Simulation summary

According to HISS, H_i in a-InGaZnO4 (168-atom supercell, sample 3, EF at the CBM, referenced to ½H2) (remark: a learned potential made the glass; not checked against measurements) has a formation energy at the most stable site (charge +1) of -1.14 eV and a formation energy at the most stable site (charge -1, counting only the hydride at -1) of 0.09 eV.
According to HSE06 (relaxed in HSE06), H_i in a-In-Ga-Zn-O (In:Ga:Zn = 5:1:6) (162-atom supercell, sample 6, EF at the CBM, referenced to ½H2) (remark: a learned potential made the glass; not checked against measurements) has a formation energy at the most stable site (charge +1) of -0.89 eV and a formation energy at the most stable site (charge -1, counting only the hydride at -1) of 0.81 eV.
According to HISS, interstitial H in amorphous In-Ga-Zn oxide (In:Ga:Zn = 3:1:1) (168-atom sample no. 2, Fermi level at the conduction band minimum, against ½H2) (remark: a learned potential made the glass; not checked against measurements) has a formation energy at the most stable site (charge +1) of -1.03 eV and a formation energy at the most stable site (charge -1, counting only the hydride at -1) of 0.65 eV.
According to HSE06 (relaxed in HSE06), O vacancy in amorphous In–Ga–Zn–O with a cation ratio In:Ga:Zn of 4:2:3 (averaged across samples, EF at the CBM, relative to half the O2 energy) (remark: a learned potential made the glass; not checked against measurements) has a formation energy at the most stable site (charge +2) of 1.91 eV and a formation energy at the most stable site (charge 0) of 2.40 eV.
According to HSE06, O vacancy in amorphous In–Ga–Zn–O with a cation ratio In:Ga:Zn of 1:3:6 (154-atom supercell, sample 1, EF at the CBM, referenced to ½O2) (remark: a learned potential made the glass; not checked against measurements) has a formation energy at the most stable site (charge +2) of 2.81 eV and a formation energy at the most stable site (charge 0) of 2.51 eV.
At the r²SCAN level, O vacancy in amorphous In–Ga–Zn–O with a cation ratio In:Ga:Zn of 3:2:1 (174-atom supercell, sample 7, EF at the CBM, referenced to ½O2) (remark: a learned potential made the glass; not checked against measurements) shows a formation energy at the most stable site (charge +2) of 2.09 eV and a formation energy at the most stable site (charge 0) of 2.73 eV.
According to HSE06 (relaxed in HSE06), H interstitial in amorphous Ga-Zn-O (Ga:Zn = 1:1) (162-atom supercell, sample 6, EF at the CBM, referenced to ½H2) (remark: a learned potential made the glass; not checked against measurements; includes a lasting rearrangement of the glass) has a formation energy at the most stable site (charge -1, as a hydroxyl beside two trapped electrons) of 0.17 eV.
According to HSE06 (relaxed in HSE06), interstitial H in amorphous In-Ga-Zn oxide (In:Ga:Zn = 1:2:1) (171-atom sample no. 3, Fermi level at the conduction band minimum, against ½H2) (remark: a learned potential made the glass; not checked against measurements; includes a lasting rearrangement of the glass) has a formation energy at the most stable site (charge -1, as a hydroxyl beside two trapped electrons) of 0.41 eV.
According to HSE06 (relaxed in HSE06), H_i in a-In-Ga-Zn-O (In:Ga:Zn = 2:1:3) (162-atom supercell, sample 2, EF at the CBM, referenced to ½H2) (remark: a learned potential made the glass; not checked against measurements; includes a lasting rearrangement of the glass) has a formation energy at the most stable site (charge -1, as a hydroxyl beside two trapped electrons) of 0.03 eV.
According to r²SCAN, H_i in a-In-Ga-Zn-O (In:Ga:Zn = 10:1:1) (177-atom supercell, sample 6, EF at the CBM, referenced to ½H2) (remark: a learned potential made the glass; not checked against measurements; the trap may ionise in a larger cell; includes a lasting rearrangement of the glass) has a formation energy at the most stable site (charge -1, as a hydroxyl beside two trapped electrons) of 1.23 eV.
At the HSE06 (relaxed in HSE06) level, H interstitial in amorphous In-Zn-O (In:Zn = 1:5) (150-atom supercell, sample 5, EF at the CBM, referenced to ½H2) (remark: a learned potential made the glass; not checked against measurements) shows a formation energy at the most stable site (charge +1) of -0.98 eV and a formation energy at the most stable site (charge -1, counting only the hydride at -1) of 0.76 eV.
At the DD-PBE0 level, O vacancy in amorphous In–Ga–Zn–O with a cation ratio In:Ga:Zn of 2:3:1 (174-atom supercell, sample 8, EF at the CBM, referenced to ½O2) (remark: a learned potential made the glass; not checked against measurements) shows a formation energy at the most stable site (charge 0) of 2.36 eV.
At the HISS level, H_i in a-In2O3 (180-atom supercell, sample 7, EF at the CBM, referenced to ½H2) (remark: a learned potential made the glass; not checked against measurements) shows a formation energy at the most stable site (charge -1, counting only the hydride at -1) of 0.79 eV.
According to DD-PBE0, an O vacancy in amorphous In-Ga oxide (In:Ga = 1:1) (180-atom sample no. 4, Fermi level at the conduction band minimum, against ½O2) (remark: a learned potential made the glass; not checked against measurements) has a formation energy at the most stable site (charge 0) of 2.08 eV.
According to r²SCAN, interstitial H in amorphous In-Ga oxide (In:Ga = 1:5) (180-atom sample no. 7, Fermi level at the conduction band minimum, against ½H2) (remark: a learned potential made the glass; not checked against measurements) has a formation energy at the most stable site (charge +1) of -0.70 eV and a formation energy at the most stable site (charge -1, counting only the hydride at -1) of 0.57 eV.
At the HSE06 level, interstitial H in amorphous Ga-Zn oxide (Ga:Zn = 2:1) (168-atom sample no. 7, Fermi level at the conduction band minimum, against ½H2) (remark: a learned potential made the glass; not checked against measurements; includes a lasting rearrangement of the glass) shows a formation energy at the most stable site (charge -1, as a hydroxyl beside two trapped electrons) of -0.01 eV.
At the HSE06 (relaxed in HSE06) level, H_i in a-Ga2O3 (180-atom supercell, sample 7, EF at the CBM, referenced to ½H2) (remark: a learned potential made the glass; not checked against measurements; includes a lasting rearrangement of the glass) shows a formation energy at the most stable site (charge -1, as a hydroxyl beside two trapped electrons) of -0.55 eV.
At the HSE06 level, O-site vacancy in 3:1 In:Ga amorphous oxide (cation atomic ratio) (180-atom supercell, sample 6, EF at the CBM, referenced to ½O2) (remark: a learned potential made the glass; not checked against measurements) shows a formation energy at the most stable site (charge +2) of 1.48 eV and a formation energy at the most stable site (charge 0) of 2.18 eV.
At the HSE06 level, H_i in a-In-Ga-Zn-O (In:Ga:Zn = 2:1:2) (161-atom supercell, sample 1, EF at the CBM, referenced to ½H2) (remark: a learned potential made the glass; not checked against measurements; the trap may ionise in a larger cell; includes a lasting rearrangement of the glass) shows a formation energy at the most stable site (charge -1, as a hydroxyl beside two trapped electrons) of 0.33 eV.
According to HSE06 (relaxed in HSE06), H interstitial in amorphous In-Zn-O (In:Zn = 1:1) (162-atom supercell, sample 5, EF at the CBM, referenced to ½H2) (remark: a learned potential made the glass; not checked against measurements) has a formation energy at the most stable site (charge +1) of -1.46 eV, a formation energy at the most stable site (charge -1, counting only the hydride at -1) of 0.63 eV and a formation energy at the most stable site (charge -1, as a hydroxyl beside two trapped electrons) of 0.32 eV.
At the HISS level, H_i in a-In-Ga-Zn-O (In:Ga:Zn = 1:1:2) (162-atom supercell, sample 5, EF at the CBM, referenced to ½H2) (remark: a learned potential made the glass; not checked against measurements; includes a lasting rearrangement of the glass) shows a formation energy at the most stable site (charge -1, as a hydroxyl beside two trapped electrons) of 0.50 eV.
According to HSE06, interstitial H in amorphous In-Zn oxide (In:Zn = 2:1) (168-atom sample no. 4, Fermi level at the conduction band minimum, against ½H2) (remark: a learned potential made the glass; not checked against measurements) has a formation energy at the most stable site (charge +1) of -1.66 eV, a formation energy at the most stable site (charge -1, counting only the hydride at -1) of 0.68 eV and a formation energy at the most stable site (charge -1, as a hydroxyl beside two trapped electrons) of 0.23 eV.
At the HISS level, an O vacancy in amorphous In-Ga-Zn oxide (In:Ga:Zn = 1:3:2) (168-atom sample no. 2, Fermi level at the conduction band minimum, against ½O2) (remark: a learned potential made the glass; not checked against measurements) shows a formation energy at the most stable site (charge 0) of 3.04 eV.
According to HSE06, H_i in a-In-Ga-Zn-O (In:Ga:Zn = 1:4:1) (174-atom supercell, sample 5, EF at the CBM, referenced to ½H2) (remark: a learned potential made the glass; not checked against measurements; the trap may ionise in a larger cell) has a formation energy at the most stable site (charge -1, as a hydroxyl beside two trapped electrons) of 0.12 eV.